DFT results

Crystal; Method; Remark; log10 of the forward rate constant in s⁻¹ at 200 °C; log10 of the forward rate constant in s⁻¹ at 300 °C; log10 of the forward rate constant in s⁻¹ at 400 °C; log10(k_rev/s⁻¹) at 300 °C, per site at unit coverages; log₁₀ of the surface reaction probability per collision from the gas phase at 300 °C
Ru(10-15): O2* → 2 O*; harmonic transition-state theory on rev-vdW-DF2; "this method missed its lab check on barriers; it probably has a faster way to split"; 13.0; 13.0; 13.0; -17.8; 0.0